strontium uranium copper sulfide (Sr2UCu2S5) (C2/m), neutral Sr vacancy (V_Sr), 30 atoms per supercell | CAM-B3LYP (remark: doubtful) | calculated widest gap near the Fermi level: 3.009 eV | calculated gap between filled and empty levels: 3.009 eV
AgSbTe2 (P-3m1) | DFT-HSE06 | density of states within about 0.4 eV of the Fermi level: 0.421 states/eV per atom
Mo2Al intermetallic (P-3m1), (10-11) surface plane, 4.4 Å thick film | DFT-HSE06 | work function: 3.81 eV
Pt3Ag7 intermetallic (Pmm2), (110) surface plane, 6.9 Å thick film | HSE12s (remark: doubtful: it includes the strain energy of another functional's geometry) | surface energy: 0.94 J/m²
ordered Ba0.5Ca0.5Pb2 (Pnma) | DFT-PBEsol | energy of formation: -0.42 eV per atom
inverse Heusler GaNiFe2, neutral Ga-on-Ni antisite (Ga_Ni), 32 atoms per supercell | DFT-PBEsol | mean outward shift of the defect site's first shell of neighbours: 0.049 Å | largest shift of a host atom: 0.085 Å
TaSn3S6Se2 (Pm) | HISS | density of states within about 0.4 eV of the Fermi level: 0.118 states/eV per atom
Co2Zn2Ga (P4/mbm), (100) surface, 11.8 Å film | AM05 | work function: 3.90 eV